{"compound": "LiIrSn2", "space_group": "P-3m1", "method": "r2SCAN+rVV10", "net magnetic moment μ [μB per atom]": 0.00}
{"compound": "Ni4Ga3Ge4", "space_group": "R-3m", "method": "r2SCAN", "formation energy from the elements [eV/atom]": -0.25}
{"compound": "Zn2BeS3", "space_group": "Cmc21", "method": "r2SCAN", "bulk modulus B_0 [GPa]": 83}
{"compound": "Ti2Mo2Rh2C2N", "space_group": "P63mc", "method": "r2SCAN", "crystal density [g/cm^3]": 8.42, "energy relative to competing phases [meV per atom]": 120, "cohesive energy [eV/atom]": 6.40, "DOS at the Fermi level [per eV per atom]": 0.58}
{"compound": "HfSe", "space_group": "P-6m2", "system": "(0001) surface", "method": "r2SCAN", "surface energy [J m-2]": 1.47}
{"compound": "Hf5PbSnB8", "space_group": "P3m1", "method": "PBEsol", "shear modulus G [GPa]": 122, "E-modulus [GPa]": 288}
{"compound": "Li2MgHf2N4", "space_group": "Pm", "system": "neutral missing N atom (v_N)", "method": "r2SCAN", "vacancy-induced change in total magnetic moment [μB]": 1}
{"compound": "SrYSi2Te6", "space_group": "R3", "method": "r2SCAN+rVV10", "crystal density [g/cm^3]": 4.89, "energy relative to competing phases [meV per atom]": 100, "cohesive energy [eV/atom]": 3.88, "DOS at the Fermi level [per eV per atom]": 0.75}
{"compound": "K2ZnH2Te", "space_group": "Pmmn", "system": "neutral missing Zn atom (v_Zn), Zn-rich chemical potentials", "method": "r2SCAN+rVV10", "formation energy E_f [eV]": 0.92}
{"compound": "strontium sulfate", "space_group": "P21/c", "system": "carriers: electrons", "method": "HSE06 with spin-orbit coupling where it matters, at 300 K", "conduction-band DOS effective mass from HSE06 [m₀]": 0.48}
{"compound": "K3IrO5", "space_group": "Immm", "method": "r2SCAN", "average volume per atom [A^3/atom]": 15.9}
{"compound": "LaHf2NbN4", "space_group": "P21/m", "method": "r2SCAN", "average surface energy of the equilibrium crystal shape [J m-2]": 1.34, "Wulff area ratio A_{hkl}/A_total for the dominant form [%]": 56, "particle flatness (Wulff model)": 1.05, "elongation of the equilibrium crystal shape": 1.03, "sphericity Ψ of the equilibrium particle shape": 0.84, "nanoparticle formation energy (size 5 nm) [eV/atom]": -1.514}
{"compound": "α-TeO2", "space_group": "P41212", "method": "HSE06 with spin-orbit coupling where it matters, over all directions", "m_e* [m₀]": 1.53}
{"compound": "Ba2EuZn2", "space_group": "I4/mmm", "method": "r2SCAN", "shear modulus G [GPa]": 11, "E-modulus [GPa]": 28}
{"compound": "Ca2Ti3O8", "space_group": "C2/m", "method": "r2SCAN", "shear modulus G [GPa]": 58, "E-modulus [GPa]": 153}
{"compound": "Al3GeSe2", "space_group": "P31m", "method": "r2SCAN", "net magnetic moment μ [μB per atom]": 0.00}